{"compound": "alpha-Ga2O3", "space_group": "R-3c", "system": "chromium atom occupying a gallium lattice site (CrGa), neutral, 3 unpaired electrons, 1e20 defects/cm³, 300 K, relaxation-time approximation", "method": "r²SCAN + T-matrix and Boltzmann transport", "remark": "this method missed its lab check; leaves out scattering by the defect's spin or reorientation", "phonon frequency (below which 50% of the heat is carried) [THz]": 2.6, "phonon mean free path (below which 50% of the heat is carried) [nm]": 69}